| Formula | Symmetry | Case | Functional | Remark | Result |
|---|---|---|---|---|---|
| ordered PtS0.4Se1.6 | P1 | - | DFT-r2SCAN | - | density of states within about 0.4 eV of the Fermi level 0.173 states/eV per atom |
| Hf4CN3 | Pm-3m | Ge_C center, 1 in 4 | DFT-PBEsol | - | density of states within about 0.4 eV of the Fermi level 0.291 states/eV per atom |
| SrGa2 | P6/mmm | neutral O interstitial, 24-atom cell | DFT-PBEsol | - | density of states within about 0.4 eV of the Fermi level 0.418 states/eV per atom |
| ordered BaSn2.5Ge0.5 | Amm2 | - | DFT (LDA) | - | density of states within about 0.4 eV of the Fermi level 0.443 states/eV per atom; energy of mixing from BaSn3 and BaGe3 in the P63/mmc structure 20.06 meV/atom |
| Ti2IrPdSi4 | Pm | neutral v_Ir center, 32-atom cell | DFT-PBE | - | density of states within about 0.4 eV of the Fermi level 0.499 states/eV per atom |
| Hf3Rh3Si2Ge | P3 | Ga_Si center (next to 3 Hf and 6 Rh), 1 in 6 | DFT-PBEsol | - | density of states within about 0.4 eV of the Fermi level 0.560 states/eV per atom |
| Cu2Sb | P4/nmm | Bi substituting for Sb, 1 in 8 | DFT-r2SCAN | - | density of states within about 0.4 eV of the Fermi level 0.273 states/eV per atom |
| AlB2-type YB2 | P6/mmm | neutral B vacancy, 24-atom cell | DFT-PBE | - | density of states within about 0.4 eV of the Fermi level 0.329 states/eV per atom |
| ordered W0.25Mo0.75N | P-6m2 | - | LAK | - | density of states within about 0.4 eV of the Fermi level 0.339 states/eV per atom |
| ZrTaAlC | P-3m1 | - | DFT-PBE | - | density of states within about 0.4 eV of the Fermi level 0.362 states/eV per atom |
| BaNaP6 | Cm | Hf_Na center, 1 in 4 | DFT-PBE | - | density of states within about 0.4 eV of the Fermi level 0.170 states/eV per atom |
| YScCo4B4 | P4/mmm | neutral Sc vacancy, 40-atom cell | RPBE | - | density of states within about 0.4 eV of the Fermi level 0.459 states/eV per atom |
| antiperovskite Ti3InC | Pm-3m | - | DFT-PBEsol | - | density of states within about 0.4 eV of the Fermi level 0.712 states/eV per atom |
| PbSi3C3Sn | - | neutral Sn_Pb center in a sheet, 32-atom cell | PBE+D3 | doubtful | density of states within about 0.4 eV of the Fermi level 0.208 states/eV per atom |
| TiAgZn3P4 | P-43m | Te_P center, 1 in 16 | DFT-r2SCAN | doubtful | density of states within about 0.4 eV of the Fermi level 0.315 states/eV per atom |
| MoVS2Te2 | P-6m2 | Al_Mo center, 1 in 4 | PBE+D3(BJ) | - | density of states within about 0.4 eV of the Fermi level 0.590 states/eV per atom; spin polarisation near the Fermi level -12.63 %; net spin moment of the cell 4.356 μB; largest spin moment on one atom 0.867 μB |
| In2NS | R-3m | neutral S_N center, 28-atom cell | DFT-PBE | - | density of states within about 0.4 eV of the Fermi level 0.259 states/eV per atom |
| TiSi | Cmmm | - | BLYP | - | density of states within about 0.4 eV of the Fermi level 0.584 states/eV per atom |
| B2 AlRu | Pm-3m | Ag_Ru center, 1 in 16 | r2SCAN+rVV10 | doubtful | density of states within about 0.4 eV of the Fermi level 0.612 states/eV per atom |
| CsCl-type ScRu | - | - | DFT-PBE | - | density of states within about 0.4 eV of the Fermi level 0.837 states/eV per atom |
| hcp indium | P63/mmc | - | r2SCAN+D4 | - | density of states within about 0.4 eV of the Fermi level 0.455 states/eV per atom |
| Si2CGe | Pm | neutral v_Ge center (site 1 of 2), 32-atom cell | DFT-PBEsol | - | density of states within about 0.4 eV of the Fermi level 0.184 states/eV per atom |
| PbRuO3 | I4/mcm | - | RPBE | - | density of states within about 0.4 eV of the Fermi level 0.614 states/eV per atom; spin polarisation near the Fermi level -24.54 %; largest spin moment on one atom 0.844 μB |
| NbW3Se8 | Pmm2 | neutral Se-on-W antisite (site 1 of 3), 24-atom cell | r2SCAN+rVV10 | - | density of states within about 0.4 eV of the Fermi level 0.408 states/eV per atom |
| TiOHCl | Pmm2 | - | DFT-PBEsol | - | density of states within about 0.4 eV of the Fermi level 0.444 states/eV per atom; spin polarisation near the Fermi level 11.67 %; largest spin moment on one atom 0.833 μB |
| RuTi | R-3m | - | WC | - | density of states within about 0.4 eV of the Fermi level 0.282 states/eV per atom |
| Hf2Zr4CN5 | C2/m | - | DFT-r2SCAN | - | density of states within about 0.4 eV of the Fermi level 0.286 states/eV per atom; energy of mixing from Hf6CN5 and Zr6CN5 in the C2/m structure -5.967 meV/atom |
| Ti2NbAl9 | C2/m | - | DFT-PBEsol | - | density of states within about 0.4 eV of the Fermi level 0.352 states/eV per atom |
| In3Al3N4P2 | P3m1 | neutral In vacancy (site 2 of 3), 36-atom cell | PBE+D3 | - | density of states within about 0.4 eV of the Fermi level 0.116 states/eV per atom |
| Ta2NbC3 | P-3m1 | neutral N interstitial, 24-atom cell | DFT (LDA) | - | density of states within about 0.4 eV of the Fermi level 0.316 states/eV per atom |
| Ta2NbN3 | P-6 | Pb_Ta center (3-fold site), 1 in 12 | DFT (LDA) | - | density of states within about 0.4 eV of the Fermi level 0.161 states/eV per atom |
| FeSe | P63/mmc | (11-20) surface, 7.4 Å film | DFT-PBEsol | doubtful | density of states within about 0.4 eV of the Fermi level 1.261 states/eV per atom |